DFT results

Crystal	Space group	Method	Result
BaGd2Mn2O7	P42/mnm	HSE06	max. abs. magnetic moment per Gd atom (within atomic spheres) 6.84 Bohr magnetons; max. abs. magnetic moment per Mn atom (within atomic spheres) 3.51 Bohr magnetons
Rb3Pd2Br7	I4/mmm	HSE06	max. abs. magnetic moment per Pd atom (within atomic spheres) 0.88 Bohr magnetons